* Ba2In6Sn (P-3m1), (11-20) surface, 13.5 Å film: HSE06 calculated band gap 0.0 eV
* Cs2PdTe2 (Immm), (010) surface, 8.2 Å film: HSEsol+SOC calculated band gap 1.5 eV